## HCl on bare alpha-Al2O3(1-102), coverage 0.82 per nm², reacted: split into Cl (on Al) and H (on O), 1 Cl-H bond opened
r2SCAN+rVV10 results
remark: not checked against measurements; other products may be lower
reactive adsorption energy relative to the gas-phase molecule (negative = exothermic): -2.04 eV

## aqueous-phase oxidation of Si(OH)3-SnH3 (a cluster representing SiGeSn) at the Si-Sn bond by the HO2⁻ ion, 3 further explicit waters, etchant at 1 mol/L, multistep oxidation
PBE0-D3(BJ)/SMD//B3LYP-D4 results
remark: this method missed its lab check
G_rel of the reactant complex (RC) at 25 °C, with the infinitely separated reactants set to zero: -25.0 kJ/mol
ΔG_TS1 relative to the sum of the isolated reactants (Si–O bond making, T = 25 °C): 19.5 kJ/mol
ΔG(INT) vs. separated reactants (adduct, 25 °C): -6.1 kJ/mol
G(product complex) − G(separated reactants) at 25 °C: -448.2 kJ/mol

## amorphous HfO2 with 6.7 OH per nm², reaction HfI4 → HfI3* + I*, 1.19 nm² cell, gas at 10 Pa
transition-state theory on HSE06-D3(BJ)//r2SCAN+rVV10 results
remark: r2SCAN+rVV10 missed its lab check on sticking probabilities; one patch of a glass that a learned potential made; the product can fall back, so it assumes a further step that takes 1 s
log10 of the site-normalised net rate (s⁻¹) at 150 °C, parallel reactions not considered: -4.4
log10 of the site-normalised net rate (s⁻¹) at 250 °C, parallel reactions not considered: -3.7
log10 of the site-normalised net rate (s⁻¹) at 350 °C, parallel reactions not considered: -3.2
log10 of the site-normalised net rate (s⁻¹) at 450 °C, parallel reactions not considered: -2.8

## 4H-SiC, silicon-site bismuth, 4H polytype, hexagonal (h) Si site, charge +1
PBEsol (partly with r2SCAN force constants) + T-matrix results
remark: not checked against measurements; the defect's scattering is probably a little low; a weak resonance can come from the cell's size; from a small supercell, whose images affect the defect strongly
resonant frequency of phonon–defect scattering: 3.4 THz

## the coincidence interface of Rh(111) with Ti-terminated TiN(111), matched at 16:13 surface cells, rotated by 13.9°, TiN strained by -0.4% and -0.4%
r2SCAN results
remark: an idealized interface
lowest formation energy of an interfacial Rh vacancy (against bulk Rh): 1.38 eV
lowest formation energy of an interfacial Rh interstitial (against bulk Rh): 4.69 eV

## amorphous In-Zn oxide (In:Zn = 1:1), In atom (bonded to 5 O; 2.73 Å from the defect) at an O vacancy (charge 0; the missing O was bonded to 3 In and 1 Zn; nearest metals Zn at 1.9 Å, In at 2.1 Å, In at 2.2 Å, In at 2.7 Å and Zn at 3.3 Å)
HSE06 on r2SCAN geometries results
remark: such values missed their lab check, which had only other elements; a learned potential made the glass; the structure isn't a minimum in HSE06; it may ionize in a larger cell
¹¹⁵In C_Q: -284 MHz

## bare Co(0001), ordered monolayer of the phosphonic acid C12H27O3P (R-PO(OH)2 → RPO3* + H2, R = dodecyl), 3.81 molecules per nm², 1 per cell
rev-vdW-DF2 results
remark: not checked against measurements
ΔE_rxn per molecule (vs uncoated surface + gas, negative if favourable): -1.82 eV
monolayer formation energy per unit area from the uncoated surface and the gas (negative if favourable): -6.9 eV/nm²
work function of the unfunctionalized surface: 5.22 eV

## gas-phase bond fission of NbI3 yielding NbI2 + I
PBE0-D3(BJ)//ωB97X-D3(BJ) results
remark: not checked against measurements
energy required to break the bond at T = 0 K: 2.97 eV